Simulation summary

1. Ge₃Sn₂S₅Se₅ (P3m1, no. 156): rVV10 mean atomic volume 23.4 A^3/atom
2. ZnIr₃W₂ (P4/mmm, no. 123): r²SCAN mean atomic volume 14.5 A^3/atom
3. InHg₂RbSe₄ (I222, no. 23): r²SCAN mean atomic volume 32.7 A^3/atom
4. Ni₃Se₅O (R3, no. 146): rVV10 mean atomic volume 17.6 A^3/atom
5. Te₄As₃PI₄ (P3m1, no. 156), under uniaxial strain of +2.4% in the [1-100] direction: r2SCAN+D3(BJ) mean atomic volume 31.7 A^3/atom
6. Bi₃ScAs₄O₁₆ (P2, no. 3): GGA-PBEsol mean atomic volume 12.4 A^3/atom
7. PdIrYLa (F-43m, no. 216): OFR2 mean atomic volume 21.6 A^3/atom
8. Cd₃Hg₂S₄Se (R3m, no. 160): r2SCAN+D4 mean atomic volume 26.0 A^3/atom